DFT results

DFT-r2SCAN gives B segregated to the Σ3(110) twist grain boundary of bcc W (most favorable segregation site, 1 solute per 0.85 nm²) a solute-to-nearest-W distance for the B solute of 2.08 angstrom, a Bader charge of the B solute of -1.29 e and a Voronoi volume V$_V$ of solute B of 9.8 Å³.